the protolytic elimination of HCl from WO₂ClF + HF to form WO₂F₂ in the gas phase was studied in ωB97X-D3(BJ), where its entropy of the singlet transition state relative to the separated reactants at 298 K and 1 bar equals -149.5 J/(mol K) and its zero-point energy of the singlet transition state relative to the separated reactants equals -3.3 kJ/mol.